- dissociation of adsorbed CH2C(CH2)NH2 into CH2C(CH2)NH* and H* on Al-terminated NiAl(100): rev-vdW-DF2 (remark: this method missed its lab check) activation barrier relative to the adsorbed reactant 0.86 eV
- reaction Al(CH3CH(CH2)CH3)(Me-amd)* → Al(CH3CH(CH2)CH3)* + Me-amd* on Al/Cu-terminated η2-CuAl(001) (axes b < c < a), Me-amd: N,N'-dimethylacetamidinate: rev-vdW-DF2 (remark: this method missed its lab check; a much lower path may exist) activation barrier relative to the adsorbed reactant 1.07 eV
- SiH2I2* scission to SiHI2* + H* on Si-terminated IrSi (011) (axis convention b < a < c) precovered by 5.1 F nm⁻², 1.57 nm² surface supercell: optB88-vdW//rev-vdW-DF2 (remark: the same calculation in rev-vdW-DF2 missed its lab check on clean surfaces' barriers; it may split as it lands; the saddle is mainly another motion than the bond's breaking) activation barrier relative to the adsorbed reactant 0.15 eV
- adsorbed Al(CH3)3 splitting into adsorbed Al(CH3)2 and adsorbed CH3 on the Al-terminated (100) facet of RuAl, precovered with 11.2 CO nm⁻², 1.07 nm² surface supercell: rev-vdW-DF2 (remark: this method missed its lab check on clean surfaces' barriers; it may split as it lands; the surface itself rearranges; the layer rearranges into a higher form than its reference, and a lower one may exist; the path may rise further; only an estimate, as no saddle converged) activation barrier relative to the adsorbed reactant 4.17 eV
- elementary step SiH2I2* → SiH2I* + I* on tetragonal MoSi2(112) (Si termination) with C6H6 pre-adsorbed at 1.8 per nm², 1.65 nm² surface supercell: r²SCAN+rVV10//rev-vdW-DF2 (remark: the same calculation in rev-vdW-DF2 missed its lab check on clean surfaces' barriers) activation barrier relative to the adsorbed reactant 0.42 eV, transition-state energy relative to the gas-phase reactant -0.27 eV
- adsorbed Ta(CH3)3Cl2 splitting into adsorbed Ta(CH3)2Cl2 and adsorbed CH3 on the Al-terminated (110) facet of Al3Ta, precovered with 5.0 C2H5 nm⁻², 1.4 nm² surface supercell: optB88-vdW//rev-vdW-DF2 (remark: the same calculation in rev-vdW-DF2 missed its lab check on clean surfaces' barriers; the barrier may be too high, as the path starts above the reactants' lowest state; a lower path may have been missed; DFT didn't follow the whole path) activation barrier relative to the adsorbed reactant 1.53 eV, transition-state energy relative to the gas-phase reactant 0.92 eV
- the reaction MoO2(acac)2* → MoO(acac)2* + O* on Mo(110) precovered with 9.1 NH per nm², 1.75 nm² cell, acac: acetylacetonate: RPBE//rev-vdW-DF2 (remark: the layer rearranges into a higher form than its reference, and a lower one may exist; the layer has a lower arrangement that the search missed; the barrier may be too high, as the path starts above the reactants' lowest state) activation barrier relative to the adsorbed reactant 2.38 eV
- the reaction SiHCl3* → SiCl3* + H* on Si-terminated C54-TiSi2(111) precovered with 8.8 Br per nm², 1.36 nm² cell: optB88-vdW//rev-vdW-DF2 (remark: the same calculation in rev-vdW-DF2 missed its lab check on clean surfaces' barriers; the surface itself rearranges; the layer has a lower arrangement that the search missed; the search may have missed a lower arrangement of the layer; may include a further rebuilding of the surface; the layer is metastable) activation barrier relative to the adsorbed reactant 1.67 eV
- the reaction CH3C(O)2CHC(CH)O* → CH3C(O)2CHC(C)O* + H* on Rh(100): r²SCAN+rVV10//rev-vdW-DF2 (remark: the same calculation in rev-vdW-DF2 missed its lab check) activation barrier relative to the adsorbed reactant 0.65 eV
- HCOOH(ads) → HCOO(ads) + H(ads) on Ru(10-15) at a C2H5 precoverage of 5.9 nm⁻², 1.35 nm² surface supercell: rev-vdW-DF2 (remark: this method missed its lab check on clean surfaces' barriers; the layer rearranges into a higher form than its reference, and a lower one may exist; the layer has a lower arrangement that the search missed; the search may have missed a lower arrangement of the layer) activation barrier relative to the adsorbed reactant 0.23 eV
- elementary step Ir(acac)3* → Ir(CH3C(O)CC(CH3)O)(acac)2* + H* on Ir(111) with 23.0 B nm⁻² preadsorbed, 1.61 nm² cell, acac: acetylacetonate: rev-vdW-DF2 (remark: this method missed its lab check on clean surfaces' barriers; the layer has a lower arrangement that the search missed; the barrier may be too high, as the path starts above the reactants' lowest state; the search may have missed a lower arrangement of the layer) activation barrier relative to the adsorbed reactant 1.57 eV, transition-state energy relative to the gas-phase reactant -0.43 eV, change in transition-state energy from the clean surface, with both energies relative to the gas 1.29 eV
- the reaction tmm* → CH2C(CH)CH2* + H* on Hf/N-terminated HfN(100), tmm: trimethylenemethane: optB88-vdW//rev-vdW-DF2 (remark: the same calculation in rev-vdW-DF2 missed its lab check) activation barrier relative to the adsorbed reactant 1.52 eV
- reaction TiCpCl3* → TiCl3* + (Cp)* on Al-terminated Al3Ti(110) precovered with 17.1 H per nm², 1.4 nm² surface supercell: RPBE//rev-vdW-DF2 (remark: the layer rearranges into a higher form than its reference, and a lower one may exist; the search may have missed a lower arrangement of the layer; the path may rise further; only an estimate, as no saddle converged; the reactant is unbound in this method, so this means little) activation barrier relative to the adsorbed reactant 1.52 eV
- Ta(CH3O)5(NH2)(ads) → Ta(CH3O)5(ads) + NH2(ads) on ε-TaN(10-11) (N termination): optB88-vdW//rev-vdW-DF2 (remark: the same calculation in rev-vdW-DF2 missed its lab check) activation barrier relative to the adsorbed reactant 0.29 eV
- Ti(CH3)Cl3* dissociation to Ti(CH3)Cl2* + Cl* on the Ti5Si3(0001) surface exposing both Si and Ti: rev-vdW-DF2 (remark: this method missed its lab check; the program warned about an electronic state; it probably has a faster way to split) activation barrier relative to the adsorbed reactant 0.13 eV, transition-state energy relative to the gas-phase reactant -2.74 eV
- surface reaction Si3H8(a) → SiH3SiHSiH3(a) + H(a) on the Si termination of HfSi(210) (unit cell axes b < c < a): RPBE//rev-vdW-DF2 (remark: an adsorbate has partly split; the barrier may be too low, as DFT didn't follow the whole path) activation barrier relative to the adsorbed reactant 0.58 eV